First-principles data

* Na2NbF7 (space group C2/c): r2SCAN mean Na Bader volume 8.7 Å^3, mean Nb Bader volume 8.3 Å^3, mean F Bader volume 14.5 Å^3